First-principles data

With rev-vdW-DF2//r2SCAN+rVV10, we obtain for the etch step Br(g) → Br (on its neighbour Ge), with none of the surface's bonds parted (the first reaction of Br• near the Ge-Ge back bond of (*Ge)GeBr3; once the site has reacted with 2 HBr) on dimer-reconstructed Ge(100)-(2×1) surface with each dimer atom capped by one H (1.28 nm² cell) (remark: r2SCAN+rVV10 missed its lab check on barriers; a barrierless path may exist; a lower path may exist; another bond may react more easily; its electronic state is in doubt; semilocal DFT tends to lower or remove radicals' barriers; the etchant has already bound at the start; the saddle may be that of another motion) an activation barrier relative to the initial state of 0.40 eV.
With r2SCAN+rVV10, we obtain for the reaction O-InCl2* + H2O → O-InCl(OH)* + HCl (co-reactant's ligand exchange; following O-H* + InCl3 → O-InCl2* + HCl; the grafted In is bonded to one O and one OH of the surface) on rutile SnO2(110), hydroxylated with 4.7 terminal OH/nm² and 4.7 bridging OH/nm² (1.29 nm² cell) (remark: this method missed its lab check on barriers; sensitive to the slab's thickness) an E_a (relative to the adsorbed state) of 1.15 eV, a transition state energy with respect to the isolated reactants of 0.14 eV and a reverse activation barrier measured from the adsorbed final state of 0.01 eV.
With r2SCAN+rVV10, we obtain for the reaction Si2H6(g) → Si2H5* + H* (dissociative adsorption; Si2H5 goes to the Ge atom and H to the Si atom) at the two atoms of one dimer (bare Si and bare Ge) on clean Si0.5Ge0.5(001)-(2×1) at the in-plane lattice constant of Si (−2.0% strain) (2.36 nm² cell) (remark: this method missed its lab check on barriers; one random arrangement of the alloy) an E_a (relative to the adsorbed state) of 0.27 eV, a transition state energy with respect to the isolated reactants of -0.34 eV, an activation energy of the reverse reaction of 1.82 eV and an overall kinetic barrier (largest cumulative energy climb between any state and a later one) of 0.27 eV.
Calculations on the etch step (*N)2(*NH)SiF + HF(g) + NH3(g) → (*N)(*NH)SiF2 + *NH + NH3(g) (HF breaking the Si-N back bond (to *N), with NH3 as the proton's relay) on β-Si3N4(0001) with 6.0 × 10^14 cm⁻² NH2 and 6.0 × 10^14 cm⁻² NH (1.50 nm² cell) with HSE06-D3(BJ)//r2SCAN+rVV10 (remark: r2SCAN+rVV10 missed its lab check on barriers; a higher saddle may lie on the way; the saddle covers only a later part of the step) yield an activation energy E_a, referenced to the adsorbed state of 1.31 eV and a TS energy relative to separated reactants of 0.19 eV.
With HSE06-D3(BJ)//r2SCAN+rVV10, we obtain for the reaction O-H* + Zr(NEt2)4 → O-Zr(NEt2)3* + HNEt2 (first ligand exchange) on hydroxylated ZrO2(-111) of the monoclinic phase, with 4.5 bridging OH groups per nm² (1.33 nm² cell) (remark: r2SCAN+rVV10 missed its lab check on barriers; a barrierless path may exist) a forward barrier from the adsorbed state of 0.20 eV, an E_TS relative to the separated reactants of -2.19 eV and an E(TS) − E(adsorbed products) of 0.86 eV.
With RPBE//r2SCAN+rVV10, we obtain for the ligand transfer F* + Al(NMe2)3 → NMe2* + AlF(NMe2)2, which hands NMe2 to a top La atom (originally bonded to 9 F) on LaF3(0001) (1.33 nm² cell) (remark: r2SCAN+rVV10 missed its lab check on barriers; a lower path may exist; no saddle was found; the barrier may be largely the molecule's release from another site) an activation energy E_a, referenced to the adsorbed state of 1.06 eV and an effective activation energy E_a,eff (largest uphill climb from any state to a later one, desorption included) of 1.39 eV.
With rev-vdW-DF2//r2SCAN+rVV10, we obtain for the reaction Si-H* + WCl5 → Si-WCl4* + HCl (ligand exchange on a hydrogen-ended surface) on hydrogen-passivated Si(100)-2×1 surface with one H bonded to each dimer Si atom (1.18 nm² cell) (remark: not checked against measurements) a forward barrier from the adsorbed state of 0.97 eV, an E_TS relative to the separated reactants of 0.16 eV, an E(TS) − E(adsorbed products) of 0.27 eV and a maximum rise in energy from any state to a later one on the full reaction and desorption profile of 0.97 eV.
With rev-vdW-DF2//r2SCAN+rVV10, we obtain for the reaction AlCl3(g) → AlCl2* + Cl* (dissociative adsorption; AlCl2 goes to the N atom and Cl to the In atom) at two top atoms that face each other across a trough (bare In and bare N) on clean InN (10-10) facet (1.61 nm² cell) (remark: r2SCAN+rVV10 missed its lab check on barriers) an E_a (relative to the adsorbed state) of 0.37 eV, a transition state energy with respect to the isolated reactants of -2.99 eV and an activation energy of the reverse reaction of 0.53 eV.
With HSE06-D3(BJ)//r2SCAN+rVV10 with a CCSD(T) cluster correction, we obtain for the etch step (*O)3Si(NH2) + HF(g) → (*O)3SiF + NH3(g) (HF replacing NH2) on α-cristobalite SiO2(101) surface with 4.9 NH2 groups per nm² (1.63 nm² cell) (remark: r2SCAN+rVV10 missed its lab check on barriers; the surface is metastable, as it has a lower form) a forward barrier from the adsorbed state of 1.07 eV, a barrier height relative to the separated reactants of 0.49 eV and an E(TS) − E(adsorbed products) of 1.54 eV.
With rev-vdW-DF2//r2SCAN+rVV10, we obtain for the reaction Br* + H* → HBr(g) (recombinative desorption) at the two atoms of one dimer (Ge-Br and Sn-H) on otherwise Cl-covered Ge(001) with a (2×1) reconstruction (2.56 nm² cell) (remark: r2SCAN+rVV10 missed its lab check on barriers) an activation energy of 1.02 eV, a reverse activation barrier measured from the adsorbed final state of 0.29 eV and a maximum uphill energy along the full pathway through desorption, from any state to any later one of 1.26 eV.
Calculations on the reaction F* + SiMe3* → SiMe3F (ligand's removal by a reducing agent's fragment; following SiMe3F → SiMe3* + F*; the grafted Si is bonded to three W of the surface) on bare W(110) surface (1.13 nm² cell) with RPBE//r2SCAN+rVV10 (remark: not checked against measurements) yield an activation energy of 0.79 eV.
Calculations on the reaction N-H* + MgCp2 → N-Mg(C5H5)* + CpH (first ligand exchange) on TiN(111), with a full layer of NH in the places of the next N (0.93 nm² cell) with rev-vdW-DF2//r2SCAN+rVV10 (remark: r2SCAN+rVV10 missed its lab check on barriers) yield an E_a,fwd, largest local-minimum-to-saddle rise of 0.62 eV, a transition state energy with respect to the isolated reactants of 0.16 eV, a reverse activation barrier measured from the adsorbed final state of 1.25 eV and a maximum uphill energy along the full pathway through desorption, from any state to any later one of 0.62 eV.
Calculations on the etch step (*C)Si(OH)3 + H2O(g) → *CH + Si(OH)4(g) (H2O breaking the last Si-C back bond; once the site has reacted with 2 H2O) on 4H-SiC(0001) with a monolayer of H (one on each outermost Si atom) (0.98 nm² cell) with HSE06-D3(BJ)//r2SCAN+rVV10 (remark: r2SCAN+rVV10 missed its lab check on barriers; on the hexagonally stacked one of this polytype's two terraces) yield a forward barrier from the adsorbed state of 1.65 eV and a barrier height relative to the separated reactants of 1.11 eV.
Calculations on the reaction Ga(CH3)3(g) → Ga(CH3)2* + CH3* (dissociative adsorption; Ga(CH3)2 goes to the N atom and CH3 to the Al atom) at two top atoms that face each other across a trough (bare Al and bare N) on clean AlN (10-10) facet (1.23 nm² cell) with r2SCAN+rVV10 (remark: this method missed its lab check on barriers; a higher saddle may lie on the way; the saddle covers only a later part of the step; the saddle may be that of another motion) yield an activation barrier from the start of the path of 0.06 eV and a transition state energy with respect to the isolated reactants of -2.04 eV.
With rev-vdW-DF2//r2SCAN+rVV10, we obtain for the reaction O-H* + InCl3 → O-InCl2* + HCl (first ligand exchange) on hydroxylated monoclinic HfO2(-111), with 2.3 terminal OH and 2.3 bridging OH per nm² (1.31 nm² cell) (remark: r2SCAN+rVV10 missed its lab check on barriers; no saddle was found) a forward barrier from the adsorbed state of 1.92 eV.
With HSE06-D3(BJ)//r2SCAN+rVV10, we obtain for the reaction Mg(C5H5)2(g) → MgC5H5* + C5H5* (dissociative adsorption; MgC5H5 goes to the N atom and C5H5 to the Ga atom) at two top atoms that face each other across a trough (bare Ga and bare N) on clean GaN (10-10) facet (1.32 nm² cell) (remark: r2SCAN+rVV10 missed its lab check on barriers; a higher saddle may lie on the way; a lower path may exist; crowded by its periodic images; the saddle covers only a later part of the step) an activation barrier from the start of the path of 0.42 eV and a transition state energy with respect to the isolated reactants of -2.60 eV.
With HSE06-D3(BJ)//r2SCAN+rVV10, we obtain for the reaction SiH4(g) + H* → SiH3* + H2(g) (exchange with a surface group; the molecule's H atom bonds to the surface group's H atom, and the rest of the molecule stays on the surface) at a surface P atom on InP(001)-2×2:H (one H on each dimer, 1.39 nm² cell) (remark: not checked against measurements) an E_a (relative to the adsorbed state) of 1.40 eV, a transition state energy with respect to the isolated reactants of 1.00 eV, a reverse activation barrier measured from the adsorbed final state of 1.26 eV and a maximum uphill energy along the full pathway through desorption, from any state to any later one of 1.40 eV.
With HSE06-D3(BJ)//r2SCAN+rVV10, we obtain for the ligand transfer F* + NbCl5 → Cl* + NbFCl4, which hands Cl to a top Li atom (originally bonded to 5 F) on LiF(100) (1.18 nm² cell) (remark: r2SCAN+rVV10 missed its lab check on barriers; a higher saddle may lie on the way; a lower path may exist) an activation energy E_a, referenced to the adsorbed state of 0.83 eV, a TS energy relative to separated reactants of -0.75 eV, a reverse reaction barrier with the products still adsorbed of 0.62 eV and an effective activation energy E_a,eff (largest uphill climb from any state to a later one, desorption included) of 1.54 eV.
Calculations on the reaction Zn(C2H5)2(g) → ZnC2H5* + C2H5* (dissociative adsorption; ZnC2H5 goes to the As atom and C2H5 to the In atom) at two bonded surface atoms (bare In and bare As) on clean InAs(110) (1.57 nm² cell) with ωB97M-V//r2SCAN+rVV10 (remark: r2SCAN+rVV10 missed its lab check on barriers) yield an E_a (relative to the adsorbed state) of 0.39 eV, a transition state energy with respect to the isolated reactants of -0.63 eV, an activation energy of the reverse reaction of 0.65 eV and an overall kinetic barrier (largest cumulative energy climb between any state and a later one) of 0.39 eV.
Calculations on the reaction O-H* + O-AlH2(NEtMe2)* → (O)2AlH(NEtMe2)* + H2 (later ligand exchange; following O-H* + AlH3(NEtMe2) → O-AlH2(NEtMe2)* + H2; the grafted Al is bonded to one O and one OH of the surface) on α-Al2O3(0001) bearing 15.3 bridging OH per nm² (hydroxylated) (1.37 nm² cell) with rev-vdW-DF2//r2SCAN+rVV10 (remark: r2SCAN+rVV10 missed its lab check on barriers) yield an activation energy of 0.54 eV.
With r2SCAN on r2SCAN+rVV10 geometries, we obtain for the reaction Nb-O + NH3 → Nb-NH2 + H-O of one molecule with one Nb-O bond in Nb2O5 in non-crystalline form (at one 1.86 Å bond picked for a low product, with the attacked Nb bonded to 5 O, and the leaving O to 2 Nb at an angle of 110° to the bond) (remark: barely checked against measurements; a learned potential made the glass; other bonds change too; probably about 0.2 eV too low, to judge by coupled cluster on molecules; the search is unsure in glasses with a metal; the attacked bond doesn't fully break) an E_act with respect to the molecule's most favorable state next to the bond of 1.11 eV.
With rev-vdW-DF2//r2SCAN+rVV10, we obtain for the reaction O-H* + SnCl4 → O-SnCl3* + HCl (first ligand exchange) on hydroxylated bixbyite In2O3(111), with 3.4 bridging OH per nm² (1.78 nm² cell) (remark: r2SCAN+rVV10 missed its lab check on barriers; a lower path may exist) an E_a (relative to the adsorbed state) of 1.27 eV, a transition state energy with respect to the isolated reactants of -0.27 eV, a reverse activation barrier measured from the adsorbed final state of 0.35 eV and a maximum uphill energy along the full pathway through desorption, from any state to any later one of 1.34 eV.
With rev-vdW-DF2//r2SCAN+rVV10, we obtain for the reaction Ga(C2H5)3(g) → Ga(C2H5)2* + C2H5* (dissociative adsorption) at the two atoms of one dimer (bare As and bare As) on bare AlAs (001) slab with a c(4×4)β surface reconstruction (the dimer is the middle one of its block, 1.28 nm² cell) (remark: r2SCAN+rVV10 missed its lab check on barriers) an E_a (relative to the adsorbed state) of 1.21 eV, a transition state energy with respect to the isolated reactants of 0.47 eV and an overall kinetic barrier (largest cumulative energy climb between any state and a later one) of 1.21 eV.
Calculations on the reaction Si-O + HBr → Si-Br + H-O of one molecule with one Si-O bond in a-SiO2 (1 OH per 6 Si, Si36O75H6 supercell) (at the bond with the lowest transition state found) with rev-vdW-DF2 on r2SCAN+rVV10 geometries (remark: barely checked against measurements; the glass is a bond-switching model; probably about 0.2 eV too low, to judge by coupled cluster on molecules; a higher saddle may lie on the way) yield an E_act with respect to the molecule's most favorable state next to the bond of 1.05 eV.
Calculations on the reaction Ge-Ge + NH3 → Ge-NH2 + H-Ge of one molecule with one Ge-Ge bond in GeSe in non-crystalline form (at the bond with the lowest transition state found) with PBE0-D3(BJ) on r2SCAN+rVV10 geometries (remark: barely checked against measurements; a learned potential made the glass; probably about 0.2 eV too low, to judge by coupled cluster on molecules) yield an E_act with respect to the molecule's most favorable state next to the bond of 1.13 eV.
Calculations on the etch step (*N)(*O)2SiF + HF(g) → (*O)2SiF2 + *NH (HF breaking the Si-N back bond) on a-Si2N2O (1.7 NH2 nm⁻², 3.4 OH nm⁻², 3.4 NH nm⁻²) (at the Si that starts bonded to F at 1.59, O at 1.62, O at 1.62 and N at 1.70 Å, whose 1.70 Å bond breaks, 1.18 nm² cell) with HSE06-D3(BJ)//r2SCAN+rVV10 (remark: r2SCAN+rVV10 missed its lab check on barriers; its edge-sharing tetrahedra may be unusually reactive; one patch of a glass that a learned potential made; one site of one small amorphous model; the surface is metastable, as it has a lower form) yield a forward barrier from the adsorbed state of 1.57 eV, a barrier height relative to the separated reactants of 0.81 eV and an activation energy E_a of the reverse reaction from an intermediate of 1.50 eV.
With HSE06-D3(BJ)//r2SCAN+rVV10, we obtain for the reaction O-H* + O-WCl4* → (O)2WCl3* + HCl (later ligand exchange; following O-H* + WCl5 → O-WCl4* + HCl; the grafted W is bonded to one O and one OH of the surface) on OH-covered a-InGaZnO4 with 6.9 OH nm⁻² (1.16 nm² cell) (remark: r2SCAN+rVV10 missed its lab check on barriers; its electronic state is in doubt; may be largely strain; one patch of a glass that a learned potential made; other bonds change too; the initial surface has a lower form; the reference surface relaxed to a lower form; the saddle covers only part of the step; the starting fragment isn't quite the equation's) an activation energy of 0.45 eV.
Calculations on the reaction O-ZrCl3* + H2O → O-ZrCl2(OH)* + HCl (co-reactant's ligand exchange; following O-H* + ZrCl4 → O-ZrCl3* + HCl; the grafted Zr is bonded to one O and two OH of the surface) on hydroxylated hexagonal-phase La2O3 (0001) (OH coverage = 10.0 nm⁻²) (1.20 nm² cell) with ωB97M-V//r2SCAN+rVV10 (remark: r2SCAN+rVV10 missed its lab check on barriers; the barrier may be largely the molecule's release from another site) yield an E_a (relative to the adsorbed state) of 1.03 eV, a transition state energy with respect to the isolated reactants of 0.14 eV, a ΔE‡_rev (referenced to an intermediate) of 0.11 eV and a maximum uphill energy along the full pathway through desorption, from any state to any later one of 1.50 eV.